First-principles data

crystal; space group; system; functional; remark; result
alpha-gallium nitride; -; Ir substitutional on Ga, q = +1, S = 1/2, approximate Cs symmetry; DD-PBE0 on HSE06 geometries; -; "sum of Ga atomic spin populations 0.06 electrons; sum of Ir atomic spin populations 0.56 electrons; sum of N atomic spin populations 0.38 electrons"
monoclinic gallium oxide; -; defect pair of a N substitutional on O and a Ge substitutional on Ga, q = +1, S = 1/2, Ga site (4 O neighbors, d_avg = 1.84 Å) and O site (3 Ga neighbors, d_avg = 1.87 Å), point group ~C1; r2SCAN on HSE06 geometries; -; "sum of Ga atomic spin populations -0.02 electrons; sum of Ge atomic spin populations 0.00 electrons; sum of N atomic spin populations 0.84 electrons; sum of O atomic spin populations 0.18 electrons"
InGaZnO₄ (IGZO); P2/m, no. 10; defect pair of an In vacancy and a W substitutional on In, q = -1, S = 1/2, roughly C1 symmetry, In position (6-fold O coordination, d_avg = 2.19 Å) plus In position (6-fold O coordination, d_avg = 2.19 Å), row-type Ga/Zn arrangement; DFT-HSE06; sensitive to the k-mesh; "sum of Ga atomic spin populations 0.01 electrons; sum of In atomic spin populations 0.04 electrons; sum of O atomic spin populations 0.18 electrons; sum of W atomic spin populations 0.77 electrons; sum of Zn atomic spin populations 0.00 electrons"